First-principles data

| Crystal | Symmetry | Method | Remark | Result |
|---|---|---|---|---|
| Mo2TiSe6 | C2/m | r2SCAN+rVV10 | - | lowest zone-center optical phonon frequency (negative if imaginary) 32.55 1/cm |
| CuAuZnPbSe4 | I-4 | PBEsol | - | lowest zone-center optical phonon frequency (negative if imaginary) 31.51 1/cm |
| La2InGaO6 | R-3 | RS-DDH | - | computed E_g 5.47 eV |
| Ti2Si3 | P63/mmc | PET-OMat-S (machine-learned potential) | without LO-TO splitting | highest optical phonon frequency at Γ 417 1/cm |